Computed values

r2SCAN ΔSCF on r2SCAN+rVV10 geometries predicts that a surface Ir atom (bonded to 9 Ir, and to C of the adsorbate; 1.2 Å below the adsorbate-free surface's top heavy atom; one of 2 alike) beside reacted dicobalt hexacarbonyl tert-butylacetylene (split into C10H10Co2O4 (on Ir), CO (on Ir and O) and CO2 (with O from the slab, with no bond to the surface)) on (2×2)-O_fcc/Ir(111) at θ_O = 0.25 (coverage 0.98 per nm²) (remark: its lab check passed, but had no case like this; other products may be lower) has an Ir 4f7/2 core-electron binding energy (CEBE) from EF on a scale anchored to one measured line of 60.53 eV, an Ir 4f7/2 binding energy shift relative to the substrate peak of -0.28 eV, an initial-state contribution to the substrate-referenced iridium 4f7/2 binding-energy shift of -0.41 eV and an Ir 4f7/2 final-state shift vs. the substrate line of 0.13 eV. PBE0-D3(BJ)//ωB97X-D3(BJ) predicts that the gas-phase abstraction Ir(MeCp)(chd) + CH3 → Ir(cyclo[C(CH2)CHCHCHCH])(chd) + CH4 (chd: 1,3-cyclohexadiene) (remark: the same calculation in ωB97M-V missed its lab check on transition metals' reaction enthalpies) has a ΔH_rxn at 298 K of -54.7 kJ mol⁻¹. r²SCAN gives the asymmetric 24.2° tilt grain boundary about [0001], (8 -9 1 0)/(2 -1 -1 0) in hcp Ru a largest interstitial void radius (void center to nearest nucleus) of 2.18 Å. r²SCAN gives a fluorite PtAl2(110) slab carrying one C adatom per surface supercell (148 Å² surface cell) (remark: not checked against measurements) a share of surface-reflected electrons that conserve k∥ of 0.60 and an interband reflection probability of electrons of 0.33. B2GP-PLYP-D3(BJ)//ωB97X-D3(BJ) gives the gas-phase dissociative ionization e⁻ + Ga(OEt)2 → Ga(OEt)⁺ + OEt + 2 e⁻ (remark: not checked against measurements; a structure keeps a stray imaginary mode) a 0 K thermochemical limit for the reaction of 10.54 eV. r2SCAN+rVV10 gives wurtzite AlN with Zn on 12.5% of the cation sites and Zr on 12.5% of the cation sites (stress-free, one quasi-random Al36Zn6Zr6N48 cell) a mean qB(Al) of 2.50 e, a mean qB(Zr) of 2.30 e, a mean qB(Zn) of 1.09 e and a mean qB(N) of -2.29 e. ωB97X-D3(BJ) gives gaseous GaMe3(NCMe)⁺ (doublet, cation of: (acetonitrile)trimethylgallium) a Hirshfeld atomic charge of Ga of 0.55 e, a least positive q_Hirshfeld on one Me ligand of -0.06 e, a maximum Hirshfeld charge on a single methyl ligand of 0.22 e, a Hirshfeld charge on the acetonitrile ligand of 0.35 e, a Hirshfeld spin population on the Ga atom of 0.13 and a minimum Hirshfeld spin population on a single methyl ligand of 0.05. r²SCAN gives ZB ZnO containing 25% cadmium (cation basis) (stress-free, one quasi-random Zn36Cd12O48 cell) (remark: not checked against measurements) a lattice parameter a of 4.675 Å. ωB97M-V//ωB97X-D3(BJ) gives the gas-phase dissociative electron attachment e⁻ + Zr(MeCp)2Me(OMe) → Zr(MeCp)2Me⁻ + OCH3 (remark: not checked against measurements; a ground state's spin is unsure) a 0 K thermochemical limit for the reaction of 4.14 eV. r²SCAN gives an O atom (bonded to 1 In, 1 Ga and 2 Zn at 1.84 to 2.18 Å) in a-InGaZnO4 at a low density of 5.24 g/cm³ (defect-free, quenched sample 3) (remark: such values missed their lab check; a learned potential made the glass) a ¹⁷O QCC (C_Q) of 2.90 MHz and an asymmetry parameter η of the electric field gradient tensor of 0.08. transition-state theory on r2SCAN+rVV10 gives MoCl5 adsorbed on a full inhibitor layer of (dimethylamino)trimethylsilane (bound by SiMe3(NMe2) + H* → SiC3H9* + C2H7N; 3.4 per nm²) on amorphous TiO2 with 4.1 OH/nm² (1.46 nm² cell) (remark: not checked against measurements; one patch of a glass that a learned potential made; with estimated vibrations) a log10 of the rate coefficient for molecular desorption in s⁻¹ at 250 °C of 12.9. HSE06 band edges on the r2SCAN+rVV10 line-up gives a short-circuited Hf(0001)/wurtzite AlN(0001)/Hf(0001) capacitor (8 cation planes thick, hcp Hf strained to fit the film, single domain) (remark: this method missed its lab check; an interface reacted) an electron injection barrier at the electrode from which the polarization points away of 2.48 eV, an electron Schottky barrier height with polarization pointing toward the interface of 2.89 eV, a p-type Schottky barrier with polarisation pointing away from the interface of 3.20 eV and a hole Schottky barrier height with polarization pointing toward the interface of 2.79 eV.